Calculated properties

crystal, symmetry, theory, remark, result
ilmenite-type MgGeO3, R-3, "r2SCAN, without spin-orbit coupling, over all directions", -, electron effective mass 0.37 m0
chalcopyrite BeGeAs2, -, DFT-r2SCAN, -, volumetric mass density 4.85 g/cm^3; energy above the convex hull of competing phases -64 meV per atom
Y5Ir2Te2 (100), #64, DFT-r2SCAN, -, specific surface energy 0.43 J m⁻²
Dy2FeN3, Immm, DFT-PBEsol, 4f moments left out, total magnetic moment per atom 0.00 μB per atom
zinc selenide (ZnSe), -, NEVPT2, -, Co²⁺ ⁴T_1(F) absorption band energy 0.781 eV; energy of the ⁴T_1(⁴P) absorption band of Co²⁺ 2.32 eV
A15 V3Ir, -, r2SCAN+rVV10, -, volumetric mass density 10.73 g/cm^3; energy above the convex hull of competing phases -144 meV per atom; cohesive energy (E_coh) 6.16 eV atom⁻¹; DOS(E_F) 0.45 per eV per atom
BaSm2Te4, #62, DFT-HSE06, 4f levels left out, theoretical bandgap energy 1.34 eV
M-holmium tantalate (010), -, "HSE06, as a correction to r2SCAN", 4f levels left out, depth of the HSE06 conduction band minimum below the vacuum level 2.97 eV; ionization energy (HSE06) 8.68 eV